Computed values

crystal	space group	system	functional	result
Ni3B	Pnma	slab: large	DFT-r2SCAN	r2SCAN-calculated nitrogen adsorption energy ΔE_N -0.46 eV; r2SCAN adsorption energy of N relative to that of O -0.03 eV
tetragonal MnCo10Al9	I4/m	(210) facet	DFT-r2SCAN	r2SCAN-calculated nitrogen adsorption energy ΔE_N -0.71 eV
tetragonal PmB4	P4/mbm	(221) facet	DFT-r2SCAN	r2SCAN-calculated nitrogen adsorption energy ΔE_N -1.54 eV
cubic W3Ni2CP	Fd-3m	(111) facet, slab: large	DFT-r2SCAN	r2SCAN-calculated nitrogen adsorption energy ΔE_N -2.20 eV; r2SCAN-calculated oxygen adsorption energy ΔE_O -2.00 eV; r2SCAN adsorption energy of N relative to that of O -0.19 eV
W3Os2SiC	Fd-3m	(111) surface, slab: large	DFT-r2SCAN	r2SCAN-calculated nitrogen adsorption energy ΔE_N -2.02 eV; r2SCAN-calculated oxygen adsorption energy ΔE_O -1.82 eV; r2SCAN adsorption energy of N relative to that of O -0.20 eV
tetragonal CoNi2OsRh2IrPt3	P4mm	(105) facet, slab: large	DFT-r2SCAN	r2SCAN-calculated nitrogen adsorption energy ΔE_N -1.16 eV; r2SCAN-calculated oxygen adsorption energy ΔE_O -0.38 eV; r2SCAN adsorption energy of N relative to that of O -0.78 eV
orthorhombic Mn3Os2Si	Immm	(010) facet, slab: large	DFT-r2SCAN	r2SCAN-calculated nitrogen adsorption energy ΔE_N -1.22 eV; r2SCAN-calculated oxygen adsorption energy ΔE_O -0.45 eV; r2SCAN adsorption energy of N relative to that of O -0.77 eV